Simulation summary

AuCaGa(110) slab (C2/m, No. 12), 7.8-Å-thick slab | HSE06 | theoretical Eg: 0.00 eV
bismuth orthoborate (BiBO3) (P21/c, No. 14), (100)-oriented surface, 12.4-Å-thick slab | MS-PBEl | theoretical Eg: 3.83 eV